Calculated properties

transition-state theory on optB88-vdW//r²SCAN+rVV10 (no better than guessing on published processes) gives the initial uptake of PCl3 with no inhibitor on bare Si(100), with buckled dimers (p(2×2)) versus dried amorphous SiO2, with strained, exposed Si and 1.4 free OH per nm² (precursor pressure of 10 Pa) (remark: r2SCAN+rVV10 missed its lab check on sticking probabilities; first steps on ideal surfaces, not a film's selectivity; one patch of a glass that a learned potential made; the limits are for a further step that takes 1 s or no time; the slab has a lower form; this approach missed its lab check on selectivity; uptake on bare Si may be too high) a lower bound on log₁₀ of the uptake rate on bare Si relative to that on dried SiO2 (T = 400 °C) of 4.3, a lower bound on log₁₀ of the uptake rate on bare Si relative to that on dried SiO2 (T = 500 °C) of 4.3, a lower bound on log₁₀ of the uptake rate on bare Si relative to that on dried SiO2 (T = 600 °C) of 4.2, a log10 uptake rate ratio (bare Si over dried SiO2, 400 °C, upper bound) of 6.7, a log10 uptake rate ratio (bare Si over dried SiO2, 500 °C, upper bound) of 8.1 and a log10 uptake rate ratio (bare Si over dried SiO2, 600 °C, upper bound) of 8.1.